Calculated properties

Formula	Space group	Functional	Remark	Result	experimental value
Zr2Sb	P4/nmm	DFT-r2SCAN	-	electronic DOS in a window of about ±0.4 eV centered on the Fermi energy 0.635 states/eV per atom; frequency of the highest optical mode at Γ in the computed cell 274.1 1/cm	-
ScTi2Nb3Mo3Ga3	Cmm2	DFT-HSE06	-	electronic DOS in a window of about ±0.4 eV centered on the Fermi energy 0.391 states/eV per atom; frequency of the highest optical mode at Γ in the computed cell 298.5 1/cm; mixing enthalpy with respect to P4mm TiNbMoGa and P4mm ScNbMoGa 8.767 meV atom⁻¹	-
Sc-Mn-Ni-Rh compound ScMnNiRh	Pmmm, orthorhombic	DFT-r2SCAN	-	electronic DOS in a window of about ±0.4 eV centered on the Fermi energy 0.321 states/eV per atom; spin polarisation near the Fermi level -15.51 %; frequency of the highest optical mode at Γ in the computed cell 291.1 1/cm; maximum atom-resolved spin moment 4.013 μ_B; mixing enthalpy with respect to P4/mmm ScMnRh₂ and P4/mmm ScMnNi₂ -26.06 meV atom⁻¹	-
rock-salt TiC	Fm-3m	DFT-r2SCAN	-	electronic DOS in a window of about ±0.4 eV centered on the Fermi energy 0.138 states/eV per atom; Voigt–Reuss–Hill shear modulus 191.3 GPa; Young's modulus E in the Hill approximation 461.6 GPa; frequency of the highest optical mode at Γ in the computed cell 702.7 1/cm; Poisson's ratio from the Hill-averaged bulk and shear moduli 0.207; isotropic aggregate VP 10.29 km/s	shear modulus = 182 GPa (cubic, polycrystal, 293 K), Young's modulus = 470 GPa (fcc), Poisson's ratio = 0.19 (bulk value), longitudinal speed of sound = 10.09 km/s (ceramic, 96% dense, pulse-echo ultrasonic)
Mo2IrCu	Fmmm	DFT-PBEsol	-	electronic DOS in a window of about ±0.4 eV centered on the Fermi energy 0.972 states/eV per atom; frequency of the highest optical mode at Γ in the computed cell 232.1 1/cm	-
Hf6ZrTiRh4	I4mm	DFT-PBEsol	-	electronic DOS in a window of about ±0.4 eV centered on the Fermi energy 0.781 states/eV per atom; Voigt–Reuss–Hill shear modulus 65.17 GPa; Young's modulus E in the Hill approximation 172.1 GPa; frequency of the highest optical mode at Γ in the computed cell 235.6 1/cm; mixing enthalpy with respect to P4mm Hf₃ZrRh₂ and P4mm Hf₃TiRh₂ 6.477 meV atom⁻¹; Poisson's ratio from the Hill-averaged bulk and shear moduli 0.320	-
Ti-Fe-Au compound TiFe₄Au	F4̄3m, cubic	r2SCAN+rVV10	doubtful	electronic DOS in a window of about ±0.4 eV centered on the Fermi energy 0.682 states/eV per atom; spin polarisation near the Fermi level -49.91 %; maximum atom-resolved spin moment 2.675 μ_B	-
Ti-Pd-Zn compound TiPd₂Zn	I4/mmm, tetragonal	DFT-PBEsol	-	electronic DOS in a window of about ±0.4 eV centered on the Fermi energy 0.712 states/eV per atom; Voigt–Reuss–Hill shear modulus 64.12 GPa; Young's modulus E in the Hill approximation 171.9 GPa; frequency of the highest optical mode at Γ in the computed cell 273.6 1/cm; Poisson's ratio from the Hill-averaged bulk and shear moduli 0.340	-
Sr-Mg-Zn-Cu compound Sr₆Mg₃Zn₂Cu	Cmmm, orthorhombic	DFT-r2SCAN	-	electronic DOS in a window of about ±0.4 eV centered on the Fermi energy 0.776 states/eV per atom; frequency of the highest optical mode at Γ in the computed cell 166.8 1/cm; mixing enthalpy with respect to P4/mmm Sr₂MgZn and P4/mmm Sr₂MgCu 2.609 meV atom⁻¹	-
indium nitride (In₃N₂)	C2/m, monoclinic	HSE06+D3(BJ)	-	electronic DOS in a window of about ±0.4 eV centered on the Fermi energy 0.092 states/eV per atom	-
tantalum nitride (TaN)	P6̄2m, hexagonal	DFT-HSE06	-	electronic DOS in a window of about ±0.4 eV centered on the Fermi energy 0.074 states/eV per atom	-
Hf-Zr-Ga-Al compound Hf₂ZrGa₃Al₆	Fmmm, orthorhombic	DFT-HSE06	-	electronic DOS in a window of about ±0.4 eV centered on the Fermi energy 0.247 states/eV per atom; Voigt–Reuss–Hill shear modulus 91.48 GPa; Young's modulus E in the Hill approximation 215.7 GPa; frequency of the highest optical mode at Γ in the computed cell 336.2 1/cm; mixing enthalpy with respect to I4/mmm HfGaAl₂ and I4/mmm ZrGaAl₂ -0.22 meV atom⁻¹; Poisson's ratio from the Hill-averaged bulk and shear moduli 0.179	-
Pb₂GeSi	I2₁2₁2₁, orthorhombic	MS1	-	electronic DOS in a window of about ±0.4 eV centered on the Fermi energy 0.182 states/eV per atom	-
HfPtSe₂Te₂	C2/m, monoclinic	HSE12	-	electronic DOS in a window of about ±0.4 eV centered on the Fermi energy 0.108 states/eV per atom	-
zirconium platinum selenide (Zr₃PtSe₈)	P3̄m1, trigonal	rVV10	-	electronic DOS in a window of about ±0.4 eV centered on the Fermi energy 0.189 states/eV per atom; Voigt–Reuss–Hill shear modulus 23.79 GPa; Young's modulus E in the Hill approximation 59.07 GPa; C11 114.1 GPa; C12 28.67 GPa; C13 14.81 GPa	-
pyrite-type NiS2	Pa-3	DFT (LDA)	-	electronic DOS in a window of about ±0.4 eV centered on the Fermi energy 0.685 states/eV per atom	-